## Ag$_{2}$AsCs$_{4}$P (Amm2, orthorhombic), -0.8% biaxial strain parallel to (100)
revPBE0 results
calculated bandgap: 2.4 eV